DFT results

Task: estimate the DFT (r2SCAN) result for F_S in molybdenite (MoS2) [P63/mmc, No. 194] (2H polytype, at the measured lattice, charge +1) (remark: such values missed their lab check, which had only other elements).
Answer: initial-state Mo 3d core-level binding-energy shift relative to the perfect crystal, averaged over 3 atoms 2.2 Å from the defect center 0.75 eV, initial-state chemical shift of the sulfur 2p binding energy for one atom 2.8 Å from the centre of the defect, referenced to the perfect lattice 0.46 eV, initial-state S 2p core-level binding-energy shift relative to the perfect crystal, averaged over 6 atoms 3.2 Å from the defect center 0.43 eV, initial-state S 2p core-level binding-energy shift relative to the perfect crystal, averaged over 3 atoms 3.8 Å from the defect center 0.15 eV, initial-state Mo 3d core-level binding-energy shift relative to the perfect crystal, averaged over 2 atoms 3.8 Å from the defect center 0.41 eV and initial-state S 2p core-level binding-energy shift relative to the perfect crystal, averaged over 5 atoms 4.2 Å from the defect center 0.51 eV